Calculated properties

scheelite lanthanum niobate, +4.5% shear strain between [110] and [001] by SCAN (remark: doubtful) → mean electron effective mass 2.78 electron masses
CrO [P42/mmc], +1.6% biaxial strain in the (001) plane, other dimensions held by DFT (r2SCAN) (remark: doubtful) → mean electron effective mass 1.01 electron masses